First-principles data

* elementary step HCOOH* → HCO* + OH* over Ru(0001) in the presence of 5.9 preadsorbed CH₃ species per nm², A = 1.02 nm²: rev-vdW-DF2 (remark: this method missed its lab check on clean surfaces' barriers; any barrier to entering the layer is left out) E_TS − E(gas-phase reactant) -0.42 eV